Calculated properties

SiPh(OMe)3 adsorbed on W(110), with half a layer of O in threefold hollows (2×1), non-dissociative adsorption, θ = 0.59 nm⁻² by rev-vdW-DF2 (remark: not checked against measurements) → ΔE_ads (negative means binding) -1.28 eV
a-InGaZnO (In:Ga:Zn = 2:1:2), O atom (neighbours Zn at 1.93 Å (which has 4 O), In at 2.07 Å (4 O), Zn at 2.14 Å (5 O), In at 2.55 Å (5 O)), quenched structure 1 without defects, reorganized into a lower-energy form, spectrum broadened by 1 eV, energy scale aligned using the measured ZnO peak by r²SCAN with a full core hole (remark: not checked against measurements; a learned potential made the glass) → maximum cross-section σ_max of the 1st of 3 O K-edge absorption peaks 0.99 Mb, O K-edge absorption cross section at the 2nd of 3 peaks 0.84 Mb, O K-edge XANES intensity at the top of peak 3 of 3 (as a cross section) 0.35 Mb
gas-phase reaction LaCp2(NiPr2) → LaCp2 + NiPr2 by a collision-limit estimate on ωB97M(2)//PBE0-D3(BJ) (remark: not checked against measurements) → upper-bound log10 k(p→∞) at 200 °C, with k in s⁻¹ -19.2, upper-bound log10 k(p→∞) at 300 °C, with k in s⁻¹ -12.4, upper-bound log10 k(p→∞) at 400 °C, with k in s⁻¹ -7.6
reaction Ru(Me-amd)2(CO)2* → Ru(Me-amd)2(CO)* + CO* on Ru(0001) precovered with 12.6 Si per nm², 1.59 nm² cell, Me-amd: N,N'-dimethylacetamidinate by rev-vdW-DF2 (remark: this method missed its lab check on clean surfaces' barriers; the layer has a lower arrangement that the search missed; the surface itself rearranges; the layer rearranges into a lower form than its reference; the search may have missed a lower arrangement of the layer; DFT didn't follow the whole path) → transition-state energy relative to the gas-phase reactant -0.42 eV
aqueous [Cu(C3H3O4)(H2O)4]⁺, square pyramidal, doublet, ligand bound by 1 carboxyl O, protonated at carboxyl O; ligand, in any protonation state: malonate by B3LYP-D4/C-PCM with no outer waters → copper–carboxyl oxygen bond length 1.948 Å, shortest Cu–O(water) distance 2.004 Å, longest Cu–water bond distance 2.262 Å
V_O with added H near the a-HfO2/a-InGa3Zn2O8 interface, 2.0 Å from interface 1 on the amorphous HfO2 side by HISS (remark: one site in one model; shallow levels aren't counted; the passivant doesn't stay bonded at the defect; includes a wider rearrangement of the stack) → thermodynamically stable charge state for all Fermi levels in the gap of amorphous InGa3Zn2O8 3 e
a-InGaZnO (In:Ga:Zn = 4:2:3), O atom (bonded to 1 In, 1 Ga and 2 Zn; 3.74 Å from the defect) at interstitial H (charge -1; as a hydroxyl; nearest metals Zn at 2.6 Å, In at 2.6 Å, In at 2.7 Å, Ga at 2.8 Å and Ga at 3.1 Å) by r²SCAN (remark: such values missed their lab check; a learned potential made the glass; it may ionize in a larger cell; metals trap two of the electrons, and in HSE06 such forms are almost never as stable as charge +1) → C_Q(¹⁷O) -1.52 MHz, EFG asymmetry parameter η 0.71
polar orthorhombic Hf0.5Zr0.5O2 (space group 29) with cation-site Ca at 6.25% and compensating O vacancies on 3.12% of the O sublattice, σ = 0, one Hf15Zr15Ca2O62 SQS supercell, coherent polarization reversal with polar/spacer layer exchange by HSE06 on r²SCAN+rVV10 geometries → theoretical band gap (at the transition state) 5.3 eV